orthorhombic Ag1 In1 Y3 (space group Cmcm)
functional: r2SCAN meta-GGA
net moment: 0.0 μB/atom

LiMnInBr4 (space group P21/m)
functional: r2SCAN+U+rVV10
hole mass (at 4° from c): 0.71 m_e
hole mass (along b): 4.5 m_e
hole mass (at 4° from the normal to the bc plane): 5.4 m_e

tetragonal Au3 Ba2 Ga4 Sb1 (space group P4̄m2)
functional: r2SCAN meta-GGA
states at Fermi level with spin-orbit coupling: 0.35 per eV per atom

orthorhombic Al1 Sc1 Si1 (space group Cmcm)
functional: r2SCAN meta-GGA
energy of formation: -0.6 eV/atom